Simulation summary

Q: What does DFT (PBE) give for HfZr2Ti2N5 (C2/m)?
A: The density of states within about 0.4 eV of the Fermi energy is 0.403 states/eV per atom.

Q: What does LAK give for Hf2Zr3CN4 (Cm, monoclinic)?
A: The density of states within about 0.4 eV of the Fermi energy is 0.280 states/eV per atom.

Q: What does rev-vdW-DF2 give for a neutral Te vacancy in PtTe (R-3m) (28-atom cell)?
A: The density of states within about 0.4 eV of the Fermi energy is 0.503 states/eV per atom.

Task: estimate the DFT (PBEsol) result for a C substitutional on P (C_P) in In3P2As (P-3m1, trigonal) (1-in-8 replacement).
Answer: density of states within about 0.4 eV of the Fermi energy 0.455 states/eV per atom

Q: What does DFT (PBE) give for the titanium iron hydride TiFeH2 (Cmmm, orthorhombic) (remark: doubtful)?
A: The density of states within about 0.4 eV of the Fermi energy is 0.664 states/eV per atom.

Task: estimate the vdW-DF-cx result for MgCu2-type ZrV2.
Answer: density of states within about 0.4 eV of the Fermi energy 1.750 states/eV per atom

Task: estimate the WC result for AgCuCd (Imma).
Answer: density of states within about 0.4 eV of the Fermi energy 0.342 states/eV per atom

Q: What does DFT (PBE) give for CaMg3 (Fm-3m)?
A: The density of states within about 0.4 eV of the Fermi energy is 0.469 states/eV per atom.

Q: What does DFT (PBE) give for the neutral Ir vacancy (V_Ir) in tungsten ruthenium iridium oxide WRuIr2O8 (Cmmm, orthorhombic) (supercell size: 24 atoms)?
A: The density of states within about 0.4 eV of the Fermi energy is 0.387 states/eV per atom.

Q: What does r2SCAN meta-GGA give for the neutral C vacancy (V_C) in ZrTiHf2C2N2 (P4/mmm, tetragonal) (supercell size: 32 atoms)?
A: The density of states within about 0.4 eV of the Fermi energy is 0.286 states/eV per atom.

Task: estimate the DFT (PBE) result for a Ni substitutional on Rh (Ni_Rh) in Rh-Co compound RhCo (R-3m, rhombohedral) (1-in-16 replacement).
Answer: density of states within about 0.4 eV of the Fermi energy 1.382 states/eV per atom, electron spin polarization in an energy window around E_F -32.66 %, total spin moment per cell 37.87 Bohr magnetons and maximum site-projected spin moment 1.954 Bohr magnetons

Task: estimate the r2SCAN+D3(BJ) result for a neutral Te antisite on the Se site (Te_Se) (site 4 of 4) in Pt3TeSSe4 (Cm, monoclinic) (supercell size: 27 atoms).
Answer: density of states within about 0.4 eV of the Fermi energy 0.211 states/eV per atom

Task: estimate the DFT-LDA result for an Ag substitutional on Pd (Ag_Pd) (next to 4 Au and 8 Pd) in Mg-Pd-Au compound MgPd6Au (P4/mmm, tetragonal) (1-in-24 replacement).
Answer: density of states within about 0.4 eV of the Fermi energy 0.846 states/eV per atom

Q: What does DFT (PBEsol) give for a neutral Al interstitial (Al_i) in silver cadmium aluminum telluride AgCd2AlTe4 (Pmm2, orthorhombic) (supercell size: 32 atoms)?
A: The density of states within about 0.4 eV of the Fermi energy is 0.118 states/eV per atom.

Q: What does DFT (PBEsol) give for a neutral Au vacancy (V_Au) in Au (Fm-3m, cubic) (supercell size: 27 atoms) (remark: doubtful)?
A: The density of states within about 0.4 eV of the Fermi energy is 0.349 states/eV per atom.

Task: estimate the DFT-LDA result for an I substitutional on Se (I_Se) in 1T-PtSe2 (P-3m1, trigonal) (1-in-18 replacement).
Answer: density of states within about 0.4 eV of the Fermi energy 0.318 states/eV per atom